First-principles data

Q: What does PBE give for Ti2MoRu (P2/m) (on the lattice of Ti2MoFe)?
A: The average nearest-neighbor distance ⟨d_NN⟩ is 2.577 Å and the avg. NN distance at the Ru site (14 neighbors) is 2.839 Å.

Task: estimate the PBEsol result for CaMoO2S (#123).
Answer: density of states within about 0.2 eV of the Fermi energy 0.472 states/eV per atom

Task: estimate the MACE-MPA-0 (machine-learned potential) result for Cd2PI (#156) (+2% uniaxial strain along [11-20]).
Answer: ΔE vs. the undeformed cell 1.174 meV atom⁻¹ and tension-positive uniaxial stress 0.611 GPa

Q: What does MACE-MPA-0 (machine-learned potential) give for NiFe (#166) (+2% uniaxial strain along [11-20], other dimensions held)?
A: The ΔE vs. the undeformed cell is 3.621 meV atom⁻¹ and the tension-positive uniaxial stress is 4.930 GPa.